First-principles data

Calculations on the AlTaO₄ (100) surface (space group No. 12) (11.6 Å thick film) with SevenNet-0 (machine-learned potential) yield a surface energy per unit area of 1.33 J m⁻².
Calculations on the (10-10) surface of ScCuSi (space group P-62m) (11.0 Å film) with PW91 (remark: doubtful: it includes the strain energy of another functional's geometry) yield a surface energy per unit area of 1.91 J m⁻².
Calculations on the ordered Cd₀.₅Zn₀.₅Se₀.₅Te₀.₅ (112̄0) surface (space group No. 160) (12.7 Å thick film) with PBE+D4 (remark: doubtful: it includes the strain energy of another functional's geometry) yield a surface energy per unit area of 0.27 J m⁻².
With MACE-MPA-0 (machine-learned potential), we obtain for the Ru₂PtNi (110) surface (space group No. 47) (8.7 Å thick film) a surface energy per unit area of 1.92 J m⁻².
With PBE+D3(BJ), we obtain for the ordered Hg₀.₅Mg₀.₅Se₀.₅Te₀.₅ (112̄0) surface (space group No. 160) (9.0 Å thick film) (remark: doubtful: it includes the strain energy of another functional's geometry) a surface energy per unit area of 0.44 J m⁻².
Calculations on the TaSi (0001) surface (space group No. 194) (19.7 Å thick film) with r²SCAN (remark: doubtful: it includes the strain energy of another functional's geometry) yield a surface energy per unit area of 1.41 J m⁻².
With GGA-PBEsol, we obtain for the (10-10) surface of Ta2N (space group P-31m) (18.2 Å film) a surface energy per unit area of 3.17 J m⁻².
Calculations on the Pd₄Se (001) surface (space group No. 114) (5.6 Å thick film) with r²SCAN yield a surface energy per unit area of 1.09 J m⁻².
Calculations on the (001) surface of rock-salt TiN (space group Fm-3m) (4.2 Å film) with GGA-PBE (remark: doubtful: it includes the strain energy of another functional's geometry) yield a surface energy per unit area of 1.25 J m⁻².
Calculations on the (0001) surface of Sc2O3 (space group R-3c) (4.7 Å film) with GGA-PBE (remark: doubtful: it includes the strain energy of another functional's geometry) yield a surface energy per unit area of 1.45 J m⁻².
Calculations on the ordered Zr₀.₅Ti₀.₅Si (100) surface (space group No. 31) (3.7 Å thick film) with r²SCAN (remark: doubtful: it includes the strain energy of another functional's geometry) yield a surface energy per unit area of 1.96 J m⁻².
With SevenNet-l3i5 (machine-learned potential), we obtain for the Ru₃Ga (0001) surface (space group No. 194) (4.4 Å thick film) a surface energy per unit area of 1.98 J m⁻².
With MS2, we obtain for the zinc-blende InSb (110) surface (4.6 Å thick film) (remark: doubtful: it includes the strain energy of another functional's geometry) a surface energy per unit area of 0.39 J m⁻².
Calculations on the KMo₃Te₃ (0001) surface (space group No. 176) (11.4 Å thick film) with GGA-PBEsol yield a surface energy per unit area of 0.84 J m⁻².
Calculations on the SrNi₂As₂ (101) surface (space group No. 139) (11.6 Å thick film) with rVV10 (remark: doubtful: it includes the strain energy of another functional's geometry) yield a surface energy per unit area of 0.84 J m⁻².
Calculations on the (001) surface of MnP (space group Pnma) (5.8 Å film) with r²SCAN (remark: doubtful: it includes the strain energy of another functional's geometry) yield a surface energy per unit area of 1.72 J m⁻².
Calculations on the Ni₂AlBi (100) surface (space group No. 31) (5.9 Å thick film) with DFT-LDA yield a surface energy per unit area of 1.33 J m⁻².
Calculations on the SmCd (110) surface (space group No. 221) (5.5 Å thick film) with SevenNet-l3i5 (machine-learned potential) yield a surface energy per unit area of 0.47 J m⁻².
Calculations on the (100) surface of Li2Sr2CTe (space group Pmn21) (4.1 Å film) with GGA-PBEsol yield a surface energy per unit area of 0.45 J m⁻².
With GGA-PBE, we obtain for the (001) surface of LaNbO4 (space group I41/a) (8.8 Å film) a surface energy per unit area of 0.63 J m⁻².
With MEAM (force field), we obtain for the NiCu₅ (010) surface (space group No. 12) (3.8 Å thick film) a surface energy per unit area of 1.40 J m⁻².
With GGA-PBE, we obtain for the (010) surface of CdZn2Se3 (space group Imm2) (12.5 Å film) a surface energy per unit area of 0.30 J m⁻².
With GGA-PBEsol, we obtain for the ilmenite CdSnO₃ (0001) surface (20.0 Å thick film) a surface energy per unit area of 0.58 J m⁻².
Calculations on the (11-20) surface of WSiC2 (space group R3m) (7.8 Å film) with GGA-PBEsol (remark: doubtful: it includes the strain energy of another functional's geometry) yield a surface energy per unit area of 2.27 J m⁻².